First-principles data

crystal & space group & functional & result \\
\hline
Ge$_2$Si & I$\bar{4}$m2 & vdW-DF-cx & V/N 22.6 A^3/atom \\
Sr2N2F & C2/c & PET-MAD-S 1.6 (machine-learned potential) & minimum optical phonon frequency ω$_{min}$ at the Γ point (imaginary modes negative) 104.0 cm-1 \\